Task: estimate the HSE06 result for a lanthanum-on-zirconium substitution complexed with a tantalum-on-zirconium substitution in monoclinic zirconium(IV) oxide (#14) (charge -1, spin 1/2, about C1 symmetry, nucleus: Ta with 7 O at 1.99 to 2.25 Å, part of the defect and with the most spin) (remark: transition-metal guests' couplings missed their lab check; much of the isotropic part may be the PAW potential's error; the PAW potential made test molecules' isotropic parts too large; the orbital term is left out, and may be large; the isotropic part lacks core polarization; in a test radical the isotropic part was over 25% off the all-electron value).
Answer: Fermi contact term of the ¹⁸¹Ta hyperfine coupling -435 MHz

Task: estimate the HSE06 result for La on Hf's site next to Ta on Hf's site in HfO2 (Pca21) (charge +1, spin 1/2, about C1 symmetry, nucleus: Ta with 7 O at 1.93 to 2.24 Å, part of the defect, 5.1 Å from the atom with the most spin) (remark: transition-metal guests' couplings missed their lab check; a lower, rearranged state exists; the PAW potential made test molecules' isotropic parts too large; the electron may be partly the host's own; the isotropic part lacks core polarization; in a test radical the isotropic part was over 25% off the all-electron value).
Answer: Fermi contact term of the ¹⁸¹Ta hyperfine coupling -1.06 MHz

Q: What does HSE06 give for a tantalum-on-aluminum substitution in alpha-aluminum(III) oxide (charge +1, spin 1/2, about C1 symmetry, nucleus: Ta with 6 O at 1.91 to 2.09 Å, part of the defect and with the most spin) (remark: transition-metal guests' couplings missed their lab check; much of the isotropic part may be the PAW potential's error; the PAW potential made test molecules' isotropic parts too large; the orbital term is left out, and may be large; the isotropic part lacks core polarization; in a test radical the isotropic part was over 25% off the all-electron value)?
A: The Fermi contact term of the ¹⁸¹Ta hyperfine coupling is -486 MHz.